DFT results

Crystal & Symmetry & Case & Functional & Density of states within about 0.4 eV of the Fermi level [states/eV per atom] \\
\hline
Mg9In2Sn & P4/mmm & Ag substituting for Mg (site 1 of 4), 1 in 36 & PBEsol+D3(BJ) & 0.397 \\